First-principles data

Compound	Space group	Case	Method	Remark	Result
Al(Me-amd)Cl2 adsorbed on Al/Ni-terminated NiAl(110)	-	Me-amd: N,N'-dimethylacetamidinate	detailed balance with unit sticking on r²SCAN+rVV10//rev-vdW-DF2	the same calculation in rev-vdW-DF2 missed its lab check on binding energies	log₁₀ of the desorption rate coefficient in s⁻¹ at 200 °C 2.7; log₁₀ of the desorption rate coefficient in s⁻¹ at 300 °C 5.6; log₁₀ of the desorption rate coefficient in s⁻¹ at 400 °C 7.6
monoclinic β-Ga2O3 (C2/m) with 2.5% of the Ga atoms replaced by Zr (9.5×10²⁰ cm⁻³)	-	periodically repeated neutral dopants, site with 6 O neighbors, r2SCAN lattice constants of the pristine host, no SOC	LAK on r²SCAN geometries	the same calculation in HSE06 missed its lab check	increase in the optical gap ΔEg,opt (undoped host, rigid bands, equal electron density) 1.027 eV; optical effective mass m*_opt from rigidly filling the undoped host's conduction band with as many electrons 0.427 mₑ; unscreened ħω_p (undoped host, rigid bands, same electron concentration) 1.75 eV
O on As's site in free-standing monolayer arsenene (buckled honeycomb)	-	-	HSE06	a charge is only barely stable	preferred charge state when the Fermi level lies at the middle of the band gap 0.00 e; largest stable q (signed) 1 e; lowest stable charge state -1 e
polar orthorhombic (Pca21) HfO2 with 12.5% Ce on the cation sites, the dopants filling adjacent cation planes in turn, normal to the b axis	-	mechanically free Hf28Ce4O64 cell, single-domain switching, spacer layers turning polar and polar layers nonpolar	PBEsol	not checked against measurements; another path to the same state is lower	polarization switching barrier 70.4 meV per formula unit
aqueous oxidation of the Si-H bond of Si(BH3⁻)(SiH3)(OH)-H (a cluster model of silicon with boron) by H2O2	-	microsolvated by 3 additional waters, 1 mol/L etchant, concerted oxidation	PBE0-D3(BJ)/SMD//B3LYP-D4	this method missed its lab check	ΔGRC relative to isolated reactants (T = 25 °C) 19.0 kJ/mol; activation free energy ΔG‡ with respect to the isolated reactants for Si–H/O–O cleavage and Si–O/H–O formation with 4 H transferred at 25 °C 111.3 kJ/mol; relative Gibbs energy of the post-reaction complex (25 °C, separated reactants as zero) -416.2 kJ/mol
bulk solid HgI2	-	molecular crystal, space group Cmc21, 2 formula units per primitive cell	r²SCAN-D4//rev-vdW-DF2	the same calculation in rev-vdW-DF2 missed its lab check on differences between like compounds	E_sub (no ZPE or thermal corrections) 76.9 kJ/mol; enthalpy change on sublimation at 298 K 73.2 kJ/mol; D4 contribution to ΔE_sub (static) 31.5 kJ/mol
interstitial H in a non-crystalline In-Ga-Zn mixed oxide (In:Ga:Zn = 3:2:1 by moles of metal)	-	174-atom cell, configuration 6, Fermi energy at the conduction band edge, ½H2 reference	HSE06 (relaxed in HSE06)	a learned potential made the glass; the activation energy is too high, to judge by measurements	sum of the lowest formation energy and the long-range migration barrier, charge +1 0.24 eV
AlN	-	chlorine at the nitrogen position, neutral, Cl relaxed off-center, directionally averaged	HSE06 (partly with r²SCAN force constants) + T-matrix and Boltzmann transport	the same calculation in r2SCAN missed its lab check; the change in the bonds probably reaches beyond the atoms calculated	phononic thermal conductivity at 300 K with 1 × 10¹⁷ defects per cubic centimeter 337 W m⁻¹ K⁻¹; lattice thermal conductivity at 300 K for a defect concentration of 1 × 10¹⁸ cm⁻³ 315 W m⁻¹ K⁻¹; lattice thermal conductivity (LTC) with 1 × 10^19 defects/cm^3 at T = 300 K 229 W m⁻¹ K⁻¹; kph (300 K, defect conc. 1e20 cm⁻³) 90.9 W m⁻¹ K⁻¹
the gas-phase reaction SnMe3(NEt2) → SnMe2(NEt2) + Me	-	-	a collision-limit estimate on PBE0-D3(BJ)	not checked against measurements	log10(k∞,max/s⁻¹) at 200 °C -11.0; log10(k∞,max/s⁻¹) at 300 °C -5.9; log10(k∞,max/s⁻¹) at 400 °C -2.3
α-cristobalite SiO2(101) slab with single (Q3) silanols at a coverage of 4.9 nm⁻²	-	O atom (in CH4AlO; bonded to H and Al; accepting an H bond from O) of the adsorbed product of the step O-AlMe2* + H2O → O-AlMe(OH)* + CH4 (earlier: AlMe3 monomer binds at O-H and loses Me as CH4), adsorbed at a surface density of 0.61 × 10¹⁴ per cm²	HSE06 ΔSCF on r²SCAN+rVV10 geometries	its lab check passed, but had no case like this; the product may have lower forms	O 1s binding energy (referenced to the vacuum level of the adsorbate-free surface, calibrated to one measured line) 537.66 eV; binding energy offset of the oxygen 1s photoemission peak from the substrate's own peak -0.29 eV
gas-phase dissociation tBuCl⁺ → CH3CClCH3 + CH3⁺	-	parent molecule: tert-butyl chloride	ωB97M-V//ωB97X-D3(BJ)	not checked against measurements; the ion is at best metastable	0 K dissociation energy 3.11 eV
phenol adsorbed on bare NiSi(010), in the setting Pnma, whose b is the shortest axis	-	non-dissociative adsorption, θ = 0.89 nm⁻²	r²SCAN+rVV10	the thin slab distorts; the surface is metastable, as it has a lower form	adsorbate charge state from Bader charge analysis (net charge, electron gain negative) -1.30 e; change in work function on adsorption (ΔΦ) -1.02 eV
ScCl	R-3m, rhombohedral	-	optB88-vdW//rev-vdW-DF2	not checked against measurements; open d shells are described poorly without a U	Gibbs energy of formation, harmonic approximation, 200 °C, Cl2 pressure 1 bar, from solid Sc -1.435 eV atom⁻¹; Gibbs energy of formation, harmonic approximation, 300 °C, Cl2 pressure 1 bar, from solid Sc -1.396 eV atom⁻¹; Gibbs energy of formation, harmonic approximation, 400 °C, Cl2 pressure 1 bar, from solid Sc -1.357 eV atom⁻¹
gaseous AlI2	-	name: aluminium diiodide	binary-encounter-Bethe (BEB) theory on Hartree-Fock orbitals with an ωB97M-V threshold	not checked against measurements	electron-impact ionization rate constant (Maxwellian EEDF, Te = 2 eV) 9.2e-16 m³/s; electron-impact ionization rate constant (Maxwellian EEDF, Te = 3 eV) 6.1e-15 m³/s; electron-impact ionization rate constant (Maxwellian EEDF, Te = 5 eV) 3.2e-14 m³/s; electron-impact ionization rate constant (Maxwellian EEDF, Te = 10 eV) 1.3e-13 m³/s
reduced-density amorphous InGaZnO4 (ρ = 5.53 g cm⁻³)	-	Ga atom (bonded to 4 O at 1.84 to 1.88 Å), defect-free, melt-quenched sample 3	HSE06 on r²SCAN geometries	such values missed their lab check; a learned potential made the glass	nuclear quadrupole coupling constant C_Q of ⁷¹Ga 12.4 MHz
the gas-phase reaction Si(NH2)2(NMe2)2 → Si(NH2)(NMe2)2 + NH2	-	-	PBE0-D3(BJ)	not checked against measurements	bond-breaking enthalpy at 298 K 446.9 kJ/mol; entropy of reaction at 298 K and 1 bar 195 J/(mol K)
interstitial O in non-crystalline In-Ga oxide of metal ratio In:Ga = 1:2	-	at a site where it rests at charge 0 as a peroxide ion, with O bonded to Ga at 2.01 Å, Ga at 2.10 Å, In at 2.45 Å, and O bonded to Ga at 1.94 Å, In at 2.33 Å	HSE06	a learned potential made the glass; not checked against measurements, and a related check on crystals missed; a single hole may be bound too weakly; one site in one model	effective two-electron correlation energy (U_eff) -1.04 eV
aqueous cleavage of the Si-Si bond of SiH3-SiH3 (a cluster model of silicon) by water	-	+3 explicit H2O, pure H2O, direct, no adduct	ωB97M-V/C-PCM//B3LYP-D4	this method missed its lab check	ΔGRC relative to isolated reactants (T = 25 °C) 24.2 kJ/mol; Gibbs energy of the first transition state relative to the separated reactants (Si-O forms, Si-Si breaks and 2 H transfers, 25 °C) 143.1 kJ/mol; G_rel of the intermediate after bond scission and attachment of a new group to the center (25 °C, reference: separated reactants) 118.8 kJ/mol; relative Gibbs energy of the post-reaction complex (25 °C, separated reactants as zero) -57.5 kJ/mol
hydrogenated amorphous silicon carbonitride (SiCN:H) with 39% H (modelled as Si36N22C28H54)	-	reaction Si-C + HF → Si-F + H-C of one molecule with one Si-C bond, at one 1.87 Å bond picked for a low transition state, with the attacked Si bonded to 4 C, and the leaving C to 1 H and 3 Si at angles of 85°, 104° and 123° to the bond, in the product	r²SCAN+rVV10	the glass is a bond-switching model	partial charge of the attacked silicon from Bader analysis 2.90 e; Bader charge of the leaving carbon -1.43 e; QTAIM charge of the molecule's F atom -0.88 e; AIM charge on the hydrogen atom being transferred 0.05 e
amorphous 1:2:1 indium-gallium-zinc oxide	-	In atom (neighbours O at 2.08, 2.15, 2.17, 2.19, 2.21 and 2.28 Å; nearest metal Ga at 3.00 Å; 4.9 Å from the defect) at an O vacancy (charge +1; the missing O was bonded to 1 In, 1 Ga and 1 Zn; nearest metals Ga at 1.9 Å, In at 2.1 Å, Zn at 2.1 Å, Zn at 3.4 Å and Ga at 3.5 Å)	HSE06 on r²SCAN geometries	a learned potential made the glass; this form is never the stable one in HSE06	atomic s spin population ρs in the PAW sphere 0.004 electrons; p-projected spin density integrated over the atomic PAW sphere 0.003 electrons; d-projected spin population within the atomic PAW sphere 0.002 electrons
CuAl2	I4/mcm, tetragonal	Cu excess of 0.2 at.%	PBEsol + dilute-defect thermodynamics	the same calculation in r2SCAN missed its lab check on diffusion in compounds	effective activation energy for Al-vacancy-mediated diffusion in the basal plane at 300 °C (formation + migration) 1.67 eV; effective activation energy for Cu-vacancy-mediated diffusion in the basal plane at 300 °C (formation + migration) 2.71 eV; Arrhenius activation energy of D⊥c for the Al antisite-vacancy pair at 300 °C, including defect formation and migration 4.12 eV; effective activation energy for Al interstitial-mediated diffusion in the basal plane at 300 °C (formation + migration) 2.60 eV; effective activation energy for Cu interstitial-mediated diffusion in the basal plane at 300 °C (formation + migration) 2.00 eV
substitutional Rh on the Ta site in amorphous Ru50Ta50	-	sample mean, one value per site	r2SCAN	a learned potential made the glass	net atomic charge of Rh from Bader analysis -0.70 e; VB(Rh) 17.2 Å^3; magnetic moment on Rh 0.0 μB; nearest-neighbor distance of Rh 2.55 Å
amorphous ZrF4	-	reaction Zr* + 4 F* + 3 CH4(g) → Zr vacancy + ZrF(CH3)3(g) + 3 HF(g) at a top Zr atom (originally bonded to 6 F), 1.39 nm² cell	RPBE//r²SCAN+rVV10	r2SCAN+rVV10 missed its lab check on which materials etch; one site of one small amorphous model	net reaction energy per atom removed 8.59 eV
amorphous Ga2O3	-	O atom (bonded to 3 Ga at 1.84 to 1.90 Å) (the lower in coupling of 2 such), defect-free, quenched sample 1	HSE06 on r²SCAN geometries	such values missed their lab check; a learned potential made the glass	NQCC C_Q for ¹⁷O 3.79 MHz
loss of one H atom from adsorbed CH3NH to the Hf/N-terminated HfN(100) surface, leaving CH2NH* and H*	-	-	r²SCAN+rVV10//rev-vdW-DF2	not checked against measurements; the program warned about an electronic state	reaction energy E_rxn, non-interacting separate adsorbates -0.09 eV
amorphous 3:1:2 indium-gallium-zinc oxide	-	Ga atom (bonded to 5 O; 3.19 Å from the defect) at interstitial H (charge -1; as H on metal; nearest metals In at 1.7 Å, Ga at 1.9 Å, Zn at 2.9 Å, Ga at 3.0 Å and Ga at 3.2 Å)	r2SCAN	such values missed their lab check; a learned potential made the glass; usually not the lowest form at this charge	nuclear quadrupole coupling constant C_Q of ⁷¹Ga -17.5 MHz; asymmetry parameter η of the electric field gradient tensor 0.43
amorphous In-Ga-Zn oxide (In:Ga:Zn = 2:3:1)	-	O atom (neighbours Ga at 1.86 Å (which has 3 O), Zn at 1.89 Å (3 O), In at 2.11 Å (5 O); 2.09 Å from the defect) at an O vacancy holding one H (charge +1; as H on metal; the missing O was bonded to 2 In, 1 Ga and 1 Zn; nearest metals Ga at 1.8 Å, In at 2.1 Å, Zn at 2.5 Å, In at 2.5 Å and In at 3.6 Å)	HSE06 on r²SCAN geometries	such values missed their lab check; a learned potential made the glass	NQCC C_Q for ¹⁷O 5.33 MHz; asymmetry parameter η of the electric field gradient tensor 0.24
free pair of neutral calcium atoms	-	lowest state identified, atoms colliding head-on, vs. initial relative kinetic energy	scalar-relativistic ωB97M-V	not checked against measurements	closest-approach distance at 1 eV 3.008 Å; closest-approach distance at 3 eV 2.316 Å; closest-approach distance at 10 eV 1.698 Å; closest-approach distance at 30 eV 1.336 Å; closest-approach distance at 100 eV 0.979 Å; closest-approach distance at 300 eV 0.725 Å
Si(001)-(2×1), otherwise clean, 1 subsurface C atom under the site	-	reaction BH2* → BH* + H* (decomposition of an adsorbed fragment; the group's H moves to a surface Si atom that is three or more bonds from its site, and its B atom bonds to a surface Si atom that is two bonds from its site) at the two atoms of one dimer (Si-BH2 and Si-H), 2.36 nm² supercell	transition-state theory on RPBE//r²SCAN+rVV10	r2SCAN+rVV10 missed its lab check on barriers; the surface rearranged as it relaxed	log10 of the rate constant in s⁻¹ at 400 °C 6.6; log10 of the rate constant in s⁻¹ at 600 °C 8.0; log10 of the rate constant in s⁻¹ at 800 °C 8.9; log10 of the rate constant in s⁻¹ at 1000 °C 9.5
[CoBr(H2O)5]+ (solvent: water)	-	octahedral coordination, spin quartet	B3LYP-D4/C-PCM with no outer waters	-	highest ν_harm 3829 cm⁻¹
gas-phase dissociative ionization e⁻ + BH2(NEt2) → BH2⁺ + NEt2 + 2 e⁻	-	-	ωB97M-V//ωB97X-D3(BJ)	not checked against measurements	0 K thermochemical limit for the reaction 13.79 eV
bare Cu(111)	-	reaction [C2H2N3]* + HfCl4 → Cl* + [C2H2N3]HfCl3* at a full inhibitor layer of 1,2,4-triazole (bound by triazole → C2H2N3* + ½ H2; 5.4 per nm²), 1.48 nm² cell, gas at 10 Pa	transition-state theory on rev-vdW-DF2//r²SCAN+rVV10	not checked against measurements; from a constrained structure, not a true saddle; the top may be a constrained point on the way into the layer; with estimated vibrations	lg(k/s⁻¹) for the reaction starting from the adsorbed state, 250 °C 1.2